DFT results

1. NH2(ads) on θ-phase CuAl2(001), Al termination, simulation cell of 1.46 nm² in the surface plane: r²SCAN+rVV10//rev-vdW-DF2 (remark: not checked against measurements; the surface itself rearranges; may be far too high, as forms that rebuild the surface were set aside) average formation energy per adsorbate at a coverage of 13.0 nm⁻², relative to gas-phase NH3 and H2 -0.80 eV
2. N/Ti-terminated TiN(100) with an adlayer of F atoms, simulation cell of 1.07 nm² in the surface plane: rev-vdW-DF2 (remark: not checked against measurements; the surface itself rearranges; at best metastable in rev-vdW-DF2; may be far too high, as forms that rebuild the surface were set aside) mean formation energy per adsorbate at 16.8 per nm², against F2(g) -3.32 eV
3. SiF(ads) on NiSi(111), mixed Ni–Si termination, simulation cell of 1.16 nm² in the surface plane: RPBE//rev-vdW-DF2 (remark: not checked against measurements; at best metastable in rev-vdW-DF2; lies above a mixture of thinner and denser layers in rev-vdW-DF2) adlayer formation energy per adsorbate at 12.1 nm⁻², from HF(g), SiH4(g) and H2(g) -0.68 eV
4. F-covered Rh(211) surface (atomic F adlayer), simulation cell of 1.07 nm² in the surface plane: RPBE//rev-vdW-DF2 mean formation energy per adsorbate at 16.9 per nm², against F2(g) -1.90 eV
5. CH3C(ads) on Al3Sc(111), mixed Al–Sc termination, simulation cell of 1.16 nm² in the surface plane: r²SCAN+rVV10//rev-vdW-DF2 (remark: not checked against measurements) average formation energy per adsorbate at a coverage of 0.9 nm⁻², relative to gas-phase CH4 and H2 2.25 eV, average formation energy per adsorbate at a coverage of 2.6 nm⁻², relative to gas-phase CH4 and H2 2.17 eV, average formation energy per adsorbate at a coverage of 3.4 nm⁻², relative to gas-phase CH4 and H2 2.11 eV, average formation energy per adsorbate at a coverage of 6.9 nm⁻², relative to gas-phase CH4 and H2 2.15 eV
6. an adlayer of atomic F on Si-terminated TiSi(210) (axes b < c < a), 0.97 nm² cell: optB88-vdW//rev-vdW-DF2 (remark: not checked against measurements; the surface itself rearranges; lies above a mixture of thinner and denser layers in rev-vdW-DF2) mean formation energy per adsorbate at 14.4 per nm², against F2(g) -3.79 eV
7. SiCl-covered Ni(111), simulation cell of 0.85 nm² in the surface plane: rev-vdW-DF2 (remark: not checked against measurements; a forced packing, past saturation; lies above a mixture of thinner and denser layers in rev-vdW-DF2) adlayer formation energy per adsorbate at 11.8 nm⁻², from SiH4(g), HCl(g) and H2(g) -1.36 eV
8. SiCl-covered Ru(0001), simulation cell of 1.02 nm² in the surface plane: optB88-vdW//rev-vdW-DF2 (remark: at best metastable in rev-vdW-DF2) adlayer formation energy per adsorbate at 12.8 nm⁻², from SiH4(g), HCl(g) and H2(g) -1.61 eV
9. CH3C adlayer on the Ni-terminated δ-Ni2Si(100) surface (lattice parameters b < a < c), simulation cell of 1.05 nm² in the surface plane: RPBE//rev-vdW-DF2 (remark: not checked against measurements; the surface itself rearranges) average formation energy per adsorbate at a coverage of 7.6 nm⁻², relative to gas-phase CH4 and H2 3.21 eV, average formation energy per adsorbate at a coverage of 10.5 nm⁻², relative to gas-phase CH4 and H2 3.71 eV
10. Ni-covered NiAl(110) surface with Al/Ni termination (atomic Ni adlayer), simulation cell of 0.94 nm² in the surface plane: r²SCAN+rVV10//rev-vdW-DF2 (remark: not checked against measurements; lies above a mixture of thinner and denser layers in rev-vdW-DF2; may include the slab's own magnetism) adsorbate formation energy averaged over the layer, 4.3 nm⁻², taking Ni(s) as the zero of energy for Ni 0.82 eV, adsorbate formation energy averaged over the layer, 8.5 nm⁻², taking Ni(s) as the zero of energy for Ni 0.56 eV, adsorbate formation energy averaged over the layer, 12.8 nm⁻², taking Ni(s) as the zero of energy for Ni 0.44 eV
11. acac adlayer on Al/Co-terminated CoAl(110), 0.91 nm² cell, acac: acetylacetonate: r²SCAN+rVV10//rev-vdW-DF2 (remark: not checked against measurements; the surface itself rearranges; the slab's lower magnetic state isn't used) adlayer formation energy per adsorbate at 3.3 nm⁻², from CH4(g), H2O(g) and H2(g) 4.28 eV
12. H adatom layer on the Si-terminated (111) face of C54-type TiSi2, simulation cell of 1.36 nm² in the surface plane: RPBE//rev-vdW-DF2 (remark: not checked against measurements) mean formation energy per adsorbate at 0.7 per nm², against H2(g) -0.13 eV, mean formation energy per adsorbate at 4.4 per nm², against H2(g) -0.10 eV
13. CH3O(ads) on IrAl(110), mixed Al–Ir termination, simulation cell of 1.02 nm² in the surface plane: optB88-vdW//rev-vdW-DF2 (remark: not checked against measurements) adlayer formation energy per adsorbate at 1.0 nm⁻², from CH4(g), H2O(g) and H2(g) 0.20 eV, adlayer formation energy per adsorbate at 2.9 nm⁻², from CH4(g), H2O(g) and H2(g) 0.21 eV, adlayer formation energy per adsorbate at 3.9 nm⁻², from CH4(g), H2O(g) and H2(g) 0.25 eV, adlayer formation energy per adsorbate at 5.9 nm⁻², from CH4(g), H2O(g) and H2(g) 0.28 eV
14. atomic O adsorbed on Si-terminated PtSi(011) (axes b < a < c), simulation cell of 1.58 nm² in the surface plane: rev-vdW-DF2 (remark: not checked against measurements; the surface itself rearranges; lies above a mixture of thinner and denser layers in rev-vdW-DF2) mean formation energy per adsorbate at 2.5 per nm², against O2(g) -2.73 eV
15. an adlayer of atomic I on Mo/N-terminated β-Mo2N(001), 1.08 nm² cell: rev-vdW-DF2 (remark: not checked against measurements) mean formation energy per adsorbate at 6.5 per nm², against I2(g) -2.14 eV
16. adlayer of dmap on Si-terminated NiSi2(111), 1.54 nm² cell, dmap: 1-dimethylamino-2-propoxide: optB88-vdW//rev-vdW-DF2 (remark: not checked against measurements) adsorbate formation energy, averaged over the adlayer at 0.7/nm², with respect to CH4(g), H2O(g), NH3(g) and H2(g) 2.47 eV, adsorbate formation energy, averaged over the adlayer at 1.3/nm², with respect to CH4(g), H2O(g), NH3(g) and H2(g) 2.44 eV, adsorbate formation energy, averaged over the adlayer at 2.0/nm², with respect to CH4(g), H2O(g), NH3(g) and H2(g) 2.40 eV, adsorbate formation energy, averaged over the adlayer at 2.6/nm², with respect to CH4(g), H2O(g), NH3(g) and H2(g) 2.59 eV, adsorbate formation energy, averaged over the adlayer at 3.3/nm², with respect to CH4(g), H2O(g), NH3(g) and H2(g) 2.71 eV, adsorbate formation energy, averaged over the adlayer at 3.9/nm², with respect to CH4(g), H2O(g), NH3(g) and H2(g) 3.04 eV
17. adlayer of Cp on Si-terminated ZrSi2(021) (axes c < a < b), simulation cell of 1.53 nm² in the surface plane: rev-vdW-DF2 (remark: not checked against measurements) average formation energy per adsorbate at a coverage of 0.7 nm⁻², relative to gas-phase CH4 and H2 5.03 eV, average formation energy per adsorbate at a coverage of 1.3 nm⁻², relative to gas-phase CH4 and H2 5.04 eV, average formation energy per adsorbate at a coverage of 2.0 nm⁻², relative to gas-phase CH4 and H2 5.15 eV, average formation energy per adsorbate at a coverage of 2.6 nm⁻², relative to gas-phase CH4 and H2 5.32 eV, average formation energy per adsorbate at a coverage of 3.3 nm⁻², relative to gas-phase CH4 and H2 5.47 eV, average formation energy per adsorbate at a coverage of 3.9 nm⁻², relative to gas-phase CH4 and H2 5.54 eV
18. overlayer of CH3C on Si-terminated CoSi2(111), simulation cell of 1.12 nm² in the surface plane: optB88-vdW//rev-vdW-DF2 (remark: not checked against measurements; the surface itself rearranges) average formation energy per adsorbate at a coverage of 3.6 nm⁻², relative to gas-phase CH4 and H2 2.28 eV, average formation energy per adsorbate at a coverage of 5.4 nm⁻², relative to gas-phase CH4 and H2 2.26 eV, average formation energy per adsorbate at a coverage of 6.3 nm⁻², relative to gas-phase CH4 and H2 2.25 eV, average formation energy per adsorbate at a coverage of 7.2 nm⁻², relative to gas-phase CH4 and H2 2.28 eV, average formation energy per adsorbate at a coverage of 8.1 nm⁻², relative to gas-phase CH4 and H2 2.28 eV
19. Al-covered Ir(111) surface (atomic Al adlayer), simulation cell of 1.03 nm² in the surface plane: RPBE//rev-vdW-DF2 (remark: not checked against measurements) adsorbate formation energy averaged over the layer, 13.6 nm⁻², taking Al(s) as the zero of energy for Al -0.93 eV, adsorbate formation energy averaged over the layer, 15.5 nm⁻², taking Al(s) as the zero of energy for Al -0.84 eV
20. an adlayer of atomic Cl on Si-terminated hexagonal MoSi2(10-11), 1.07 nm² cell: r²SCAN+rVV10//rev-vdW-DF2 (remark: not checked against measurements; the surface itself rearranges; may be far too high, as forms that rebuild the surface were set aside) mean formation energy per adsorbate at 11.2 per nm², against Cl2(g) -1.79 eV, mean formation energy per adsorbate at 12.2 per nm², against Cl2(g) -1.72 eV, mean formation energy per adsorbate at 14.1 per nm², against Cl2(g) -1.49 eV
21. Cp-covered Si-terminated TaSi2(10-12), simulation cell of 2.04 nm² in the surface plane: rev-vdW-DF2 (remark: not checked against measurements) average formation energy per adsorbate at a coverage of 3.9 nm⁻², relative to gas-phase CH4 and H2 5.62 eV, average formation energy per adsorbate at a coverage of 4.9 nm⁻², relative to gas-phase CH4 and H2 5.80 eV
22. adlayer of atomic Si on Si-terminated MnP-type RhSi(011) (axes b < a < c), simulation cell of 1.58 nm² in the surface plane: optB88-vdW//rev-vdW-DF2 (remark: not checked against measurements) average formation energy per adsorbate at a coverage of 0.6 nm⁻², relative to gas-phase SiH4 and H2 -0.47 eV, average formation energy per adsorbate at a coverage of 2.5 nm⁻², relative to gas-phase SiH4 and H2 -0.41 eV, average formation energy per adsorbate at a coverage of 7.6 nm⁻², relative to gas-phase SiH4 and H2 -0.25 eV, average formation energy per adsorbate at a coverage of 10.1 nm⁻², relative to gas-phase SiH4 and H2 -0.25 eV, average formation energy per adsorbate at a coverage of 12.6 nm⁻², relative to gas-phase SiH4 and H2 -0.24 eV, average formation energy per adsorbate at a coverage of 15.2 nm⁻², relative to gas-phase SiH4 and H2 -0.19 eV
23. an adlayer of NH on Co(0001), 0.85 nm² cell: RPBE//rev-vdW-DF2 (remark: not checked against measurements; lies above a mixture of thinner and denser layers in rev-vdW-DF2) average formation energy per adsorbate at a coverage of 10.6 nm⁻², relative to gas-phase NH3 and H2 0.56 eV
24. adlayer of CH3CH(CH2)CH3 on Al-terminated γ-TiAl(110), simulation cell of 1.37 nm² in the surface plane: rev-vdW-DF2 (remark: not checked against measurements; the surface itself rearranges; at best metastable in rev-vdW-DF2) average formation energy per adsorbate at a coverage of 5.8 nm⁻², relative to gas-phase CH4 and H2 2.88 eV
25. an adlayer of acac on Mo(110), 1.75 nm² cell, acac: acetylacetonate: optB88-vdW//rev-vdW-DF2 (remark: not checked against measurements) adlayer formation energy per adsorbate at 0.6 nm⁻², from CH4(g), H2O(g) and H2(g) 2.05 eV, adlayer formation energy per adsorbate at 1.1 nm⁻², from CH4(g), H2O(g) and H2(g) 2.01 eV, adlayer formation energy per adsorbate at 1.7 nm⁻², from CH4(g), H2O(g) and H2(g) 2.01 eV, adlayer formation energy per adsorbate at 2.3 nm⁻², from CH4(g), H2O(g) and H2(g) 2.08 eV, adlayer formation energy per adsorbate at 2.9 nm⁻², from CH4(g), H2O(g) and H2(g) 2.21 eV
26. overlayer of CH3CH(CH2)CH3 on Al-terminated Al3Ta(110), simulation cell of 1.4 nm² in the surface plane: RPBE//rev-vdW-DF2 (remark: not checked against measurements) average formation energy per adsorbate at a coverage of 5.0 nm⁻², relative to gas-phase CH4 and H2 3.98 eV, average formation energy per adsorbate at a coverage of 5.7 nm⁻², relative to gas-phase CH4 and H2 4.48 eV
27. Hf/N-terminated HfN(100) with an adlayer of I atoms, simulation cell of 1.03 nm² in the surface plane: optB88-vdW//rev-vdW-DF2 (remark: not checked against measurements; lies above a mixture of thinner and denser layers in rev-vdW-DF2; the program warned about an electronic state) mean formation energy per adsorbate at 6.8 per nm², against I2(g) -2.18 eV
28. adsorbed layer of carbon atoms on the Si termination of HfSi(210) (lattice constants a > c > b), simulation cell of 1.07 nm² in the surface plane: optB88-vdW//rev-vdW-DF2 (remark: not checked against measurements; the surface itself rearranges; lies above a mixture of thinner and denser layers in rev-vdW-DF2) average formation energy per adsorbate at a coverage of 9.4 nm⁻², relative to gas-phase CH4 and H2 2.12 eV
29. atomic O overlayer on the Si-terminated (112) plane of WSi2 with tetragonal crystal structure, simulation cell of 1.24 nm² in the surface plane: optB88-vdW//rev-vdW-DF2 (remark: not checked against measurements) mean formation energy per adsorbate at 0.8 per nm², against O2(g) -3.46 eV
30. overlayer of SiCl on Si-terminated NbSi2(10-12), simulation cell of 1.53 nm² in the surface plane: rev-vdW-DF2 (remark: not checked against measurements; the surface itself rearranges) adlayer formation energy per adsorbate at 5.2 nm⁻², from SiH4(g), HCl(g) and H2(g) -1.60 eV, adlayer formation energy per adsorbate at 6.5 nm⁻², from SiH4(g), HCl(g) and H2(g) -1.46 eV, adlayer formation energy per adsorbate at 10.4 nm⁻², from SiH4(g), HCl(g) and H2(g) -1.08 eV
31. P-covered Mo3Si(110) surface with Si termination (atomic P adlayer), simulation cell of 1.35 nm² in the surface plane: RPBE//rev-vdW-DF2 (remark: not checked against measurements; at best metastable in rev-vdW-DF2) average formation energy per adsorbate at a coverage of 17.7 nm⁻², relative to gas-phase PH3 and H2 0.07 eV, average formation energy per adsorbate at a coverage of 18.5 nm⁻², relative to gas-phase PH3 and H2 0.13 eV